{"formula": "Bi4Se3O4", "sg": "Amm2", "xc": "DFT-PBEsol", "remark": "doubtful", "hole effective mass (harmonic mean over directions) [m₀]": 0.414}